First-principles data

With PBEsol, we obtain for a neutral Ag vacancy in Cs2AgF5 (P4/mmm) (32-atom cell) (remark: doubtful: the cell isn't fully relaxed) a net spin moment of the cell of 0.333 μB and a largest spin moment on one atom of 0.368 μB.

Calculations on Hf substituting for Ta in Mg4AlTaO8 (F-43m) (1 in 4) with r2SCAN yield a net spin moment of the cell of 1 μB and a largest spin moment on one atom of 0.055 μB.

Calculations on a V_Sb⁰ center in Li₄Cs₂AsSb (Pmm2) (32-site supercell) with PBEsol (remark: doubtful: the moment doesn't fit the electron count, so bands are partly filled on this k-mesh) yield a net spin moment of the cell of 0.506 μB and a largest spin moment on one atom of 0.015 μB.

Calculations on a Fe_Cu center in rhombohedral CuScO₂ (1 of 7 replaced) with PBEsol+SOC yield a net spin moment of the cell of 2.998 μB, a largest spin moment on one atom of 2.894 μB and a largest orbital moment on one atom, in size of 1.424 μB.